transition-state theory on r2SCAN+rVV10 gives the reaction [C6H14Si]H* + RuO4 → [C6H14Si]ORuO2(OH)* at a full inhibitor layer of butyl(dimethylamino)dimethylsilane (bound by SiMe2(nBu)(NMe2) + H* → SiC6H15* + C2H7N; 2.1 per nm²), less one molecule per cell, on a-SiO2 (4.1 OH/nm²) (1.45 nm² cell, gas at 10 Pa) (remark: not checked against measurements; one patch of a glass that a learned potential made; the slab has a lower form; with estimated vibrations) a lg(r_net / s⁻¹) per site, competing pathways excluded, T = 150 °C of -6.0, a lg(r_net / s⁻¹) per site, competing pathways excluded, T = 250 °C of -4.7 and a lg(r_net / s⁻¹) per site, competing pathways excluded, T = 350 °C of -4.2. r2SCAN ΔSCF predicts that an O atom (neighbours Ga at 1.88 Å (which has 4 O), Zn at 2.02 Å (3 O), Zn at 2.06 Å (5 O), In at 2.34 Å (3 O); 2.62 Å from the defect) at an O vacancy (charge 0; the missing O was bonded to 1 In, 1 Ga and 1 Zn; nearest metals In at 1.6 Å, Ga at 1.6 Å, Zn at 2.7 Å, Zn at 3.1 Å and Ga at 3.4 Å) in InGaZnO4 with an amorphous structure (remark: not checked against measurements; a learned potential made the glass) has an EB(O 1s) − ⟨EB(O 1s, defect-free film)⟩ of 0.31 eV. scalar-relativistic r2SCAN gives an isolated pair of neutral B and Pb atoms (lowest electronic state found, spin-unrestricted) a ⟨S²⟩ at 0.5 Å of 0.75, a ⟨S²⟩ at 0.6 Å of 0.76, a ⟨S²⟩ at 0.7 Å of 0.76, a ⟨S²⟩ at 0.8 Å of 0.75, a ⟨S²⟩ at 0.9 Å of 0.75 and a ⟨S²⟩ at 1 Å of 0.75. DFT-r2SCAN gives a C–Al defect pair (C_{O}–Al_{In}) in cubic In2O3 (charge +4, C1 symmetry, local vibrational mode: the 7th highest of 7 found about its light atoms, mostly of atoms other than the defect's C and Al, in a phonon gap) (remark: its lab check passed, but had no case like this; further local modes may be missing) a harmonic vibrational frequency of 281 cm-1.